[DFT (PBEsol)] β-Si3N4(0001) with 6.0 NH2/nm² and 6.0 NH/nm², band of the wag of NH2 bonded to Mo (mixed with the torsion of NH2 bonded to Mo; one mode per cell) at the reacting site after the step N-MoF5* + NH3 → N-MoF4(NH2)* + HF (earlier: MoF6 binds at N-H and loses F as HF; one surface proton had also moved), 1.5 nm² supercell (remark: not checked against measurements; the product may have lower forms; rough, from few k-points): total in-plane IR intensity per cell (both components added) = 350 km/mol
[DFT (r2SCAN)] zinc-blende GaAs in F-43m, Bi dopant on a Ga site (Bi_{Ga}), total magnetic moment 1 μB for q = +1 and 0 μB for q = 0 (remark: such barriers missed their lab check, and real ones can be far lower): electron capture barrier Eb (classical, CCD, initial charge state q = +1) = 0.26 eV, activation barrier for capture of an electron at charge +1, Marcus model = 0.27 eV, classical barrier to hole trapping by the defect in charge state 0, from configuration-coordinate curves = 0.60 eV, Marcus barrier height for hole trapping at the defect with charge 0 = 0.53 eV
[r²SCAN on HSE06 geometries] monoclinic ZrO2, Mg–Hf defect pair (Mg_{Zr}–Hf_{Zr}), charge -1, spin 1/2, about C1 symmetry, nucleus: Zr with 7 O at 2.03 to 2.25 Å, 2.2 Å from the atom with the most spin (remark: this charge is never the stable one; the isotropic part lacks core polarization; in a test radical the isotropic part was over 25% off the all-electron value): Zr-91 spin-dipolar hyperfine constant A_dip (A∥ = A_iso + 2A_dip) = 0.63 MHz
[PBEsol on HSE06 geometries] α-Al2O3 in R-3c, Ge–F defect pair (Ge_{Al}–F_{O}), charge -1, spin 1/2, about C1 symmetry, nucleus: Ge with 2 O at 1.94 to 1.95 Å, part of the defect and with the most spin (remark: this charge is never the stable one; the isotropic part lacks core polarization): isotropic ⁷³Ge hyperfine constant = -21.8 MHz, anisotropic ⁷³Ge hyperfine coupling constant b (A∥ = a + 2b) = -41.6 MHz
[RPBE] a single In adatom at a close-packed step of fcc Co(100) (remark: the same calculation in r2SCAN+rVV10 missed its lab check on barriers): upper-terrace diffusion barrier (hopping) = 0.198 eV, diffusion barrier for hopping along the lower step edge = 0.133 eV, downhill hopping barrier across the step, from the upper edge = 0.328 eV, Ehrlich–Schwöbel barrier via hopping (saddle-point energy at the step minus that on the terrace) = 0.193 eV, Ea for step descent by exchange (initial state at the upper step edge) = 0.883 eV, saddle-point energy for step descent by exchange relative to the terrace-diffusion saddle point = 0.748 eV
[RPBE at r²SCAN's lattice] C in Fd-3m, Si–N defect pair (Si_{C}–N_{C}), charge state 0, Cs symmetry: average distance between the defect N atom and 2 neighboring C atoms = 1.440 angstrom
[HSE06 on r²SCAN geometries] amorphous In-Zn oxide (In:Zn = 1:1), O atom (bonded to 1 In and 2 Zn; 3.04 Å from the defect) at an O vacancy (charge +2; the missing O was bonded to 1 In and 2 Zn; nearest metals Zn at 2.0 Å, Zn at 2.1 Å, In at 2.2 Å, Zn at 3.4 Å and Zn at 3.6 Å) (remark: such values missed their lab check; a learned potential made the glass): ¹⁷O quadrupole coupling C_Q (eQV_zz/h) = 4.57 MHz
[DFT (PBEsol)] CoSi2 in Fm-3m, Co randomly substituted for Si, 9% Si-site defects, equivalent to 5.8 in every 100 lattice sites, spins initialized ferromagnetically: typical nearest-neighbour Co–Co separation = 2.29 angstrom, typical shortest Co–Si distance for each Co atom = 2.28 angstrom, typical nearest-neighbour Si–Si separation = 2.64 angstrom
[CCSD(T)//ωB97X-D3(BJ)] gas-phase dissociative electron attachment e⁻ + MgCl(OSiMe3) → Mg(OSiMe3)⁻ + Cl (remark: not checked against measurements): 0 K thermochemical threshold energy = 3.33 eV
[HISS] 3C-SiC in F-43m, Be on Si's site, net spin 1 μB at charge -1 and 0 μB at charge -2 (remark: from an extrapolated curve; such barriers missed their lab check, and real ones can be far lower): classical barrier to hole trapping by the defect in charge state -2, from configuration-coordinate curves = 0.44 eV
[HISS] N on O's site in amorphous In-Zn oxide (In:Zn = 1:2), at an O site originally bonded to Zn at 1.94 Å, In at 2.17 Å, In at 2.17 Å, Zn at 2.32 Å (remark: a learned potential made the glass; not checked against measurements, and a related check on crystals missed; a single hole may be bound too weakly; one site in one model; includes a lasting rearrangement of the glass): Ec − ε(+/0) = 1.68 eV, Ec − ε(0/-) = 0.45 eV, ε(+/0) − Ev = 1.32 eV, ε(0/-) − Ev = 2.55 eV
[B3LYP-D4/C-PCM] the aqueous cleavage of the Ti-N bond of TiF3-NHTi(OH)3 (a cluster model of the oxidised surface of a nitride of Ti) by HCl, 3 further explicit waters, etchant at 1 mol/L, its parts already together, a path on which the metal first binds the new group (remark: this method missed its lab check; the metal has fewer neighbors than in many solids, so may react far more easily than its film; the metal may hold too few waters; ωB97M-V's barriers on metals are below measured ones; forms with a further bridge, which can be much lower, were left out): G(top) − G(bottom) at 25 °C for the two points that set the ωB97M-V barrier = 34.7 kJ/mol